First-principles data

Compound & Space group & System & Theory & Result \\
\hline
BeSiAsP & Cc & Ni on Be's site & r2SCAN with HSE06 band edges & photoluminescence linewidth at 300 K for recombination of a valence-band hole with the defect in charge state -1 0.22 eV \\
Al$_6$Ge$_5$ & No. 167 & vacancy on the Ge sublattice, site 18e at 0.35 0 0.25 & r2SCAN with HSE06 band edges & luminescence band width at 300 K for capture of an electron by the defect with charge 0 0.20 eV \\